PET-OMat-S (machine-learned potential) predicts that HgMn3Se2Te2 in P3m1 (remark: not the ground state) has a bulk modulus B of 37 GPa.

r2SCAN gives YAu2Al in Fm-3m a N(E) within ~0.2 eV of E_F of 0.401 states/eV per atom and a ⟨v_F⟩ of 8.313 10⁵ m/s.

r2SCAN+SOC gives Mg2HfIn in P4/mmm a N(E) within ~0.2 eV of E_F of 0.402 states/eV per atom and a ⟨v_F⟩ of 5.423 10⁵ m/s.

PBEsol gives ordered Cs0.5Rb1.5TlInTe2 in Pm an electron effective mass m* of 0.56 m_e.

r2SCAN+rVV10 predicts that GaLaO2S in P4mm has a calculated bandgap of 1.86 eV.

PET-OMAD-S (machine-learned potential) gives ordered In0.8Al0.2As0.4Sb0.6 in Imm2 a bulk modulus B of 47 GPa.

r2SCAN predicts that Ga2CS in I-42d (-3.6% (100) biaxial strain, out-of-plane dimension fixed) (remark: doubtful: two programs disagree under PBEsol) has an E(ε) − E(0) of 36.77 meV/atom.

HISS gives In2Al2P3Bi in Amm2 a calculated bandgap of 1.01 eV.

PBEsol predicts that VSe4 in P4/mcc (on the lattice of NbSe4) has a N(E) within ~0.2 eV of E_F of 0.339 states/eV per atom.

PBEsol gives HfZrSn2O8 in Immm a volume per atom of 12.4 Å³ per atom.

TM predicts that aluminum niobate in I41md (strained +2.25% in shear between [001] and [100]) has an E(ε) − E(0) of 1.683 meV/atom and a shear stress σ_s of 2.316 GPa.

PBEsol+D3(BJ) gives ordered Mg0.2Cd0.8Se in I-4 a calculated lowest direct band-gap energy E_dir of 0.844 eV.

PET-OMat-S (machine-learned potential) predicts that La2Cu2GeAl in P-6m2 has a volume per atom of 22.9 Å³ per atom.

PBEsol predicts that Nb3CN2 in Ima2 has a room-temperature resistivity of 30.5 μΩ cm.

r2SCAN+rVV10 gives Zr3InC in Pm-3m a volume per atom of 18.9 Å³ per atom.

r2SCAN gives Cd2Ir3Zr2 in R-3m (under uniaxial strain of -1.2% in the [1-100] direction) (remark: without LO-TO splitting) a top zone-centre optical mode of 205 cm-1.